With HSE06+BSE, we obtain for PbTa₂O₆ (space group P4/mmm, #123) a n(589 nm) with excitonic effects of 2.513.
Calculations on WPtAu (space group P4/nmm, #129) with DFT (PBEsol) (remark: without LO-TO splitting) yield an ω_max(Γ) of 218 cm^-1.
With PET-OMAD-S (machine-learned potential), we obtain for β-HfMo2O8 (space group C2/c) (-1% biaxial strain in the (001) plane) a strain energy of 1.583 meV per atom and an average in-plane stress (tensile positive) of -2.039 GPa.
Calculations on Ir₄Ga₃Ge (space group P4/mmm, #123) with DFT (PBEsol) yield a softest optical mode frequency at q = 0 (negative if unstable) of 56.24 cm^-1.